compound & space group & system & functional & result \\
\hline
hexagonal MoNi$_{7}$ & P$\bar{6}$m2 & -1% (0001) biaxial strain & HSE12s & cell volume per atom 10.7 Å3/atom \\
monoclinic Bi$_{2}$SSe$_{3}$ & Cm & - & r2SCAN+rVV10+SOC & calculated E$_{g}$ (direct) 0.724 eV \\
monoclinic Au$_{7}$Mn$_{5}$ & C2/m & - & MACE-MPA-0 (machine-learned potential) & softest optical mode frequency at q = 0 (negative if unstable) 44.02 1/cm \\
Mo2O2ICl7 & P1 & at 2 GPa & r2SCAN+rVV10 & electron band mass 1.33 m_0 \\
orthorhombic Ge$_{3}$NiPd$_{3}$Ti$_{2}$ & Amm2 & -0.75% (001) biaxial strain & DFT-r2SCAN & calculated E$_{g}$ 0.00 eV \\
hexagonal O$_{3}$TiZn & - & under uniaxial strain of -1% in the [0001] direction & DFT-HSE06 & electron band mass 2.80 m_0 \\
monoclinic AsGaIn$_{5}$N$_{5}$ & Cm & -1% (001) biaxial strain & DFT (LDA) & calculated E$_{g}$ 0.00 eV \\
orthorhombic CdHg$_{2}$S$_{2}$Se & Cmc2$_{1}$ & - & PET-OMat-S (machine-learned potential) & heat of formation -0.30 eV/atom \\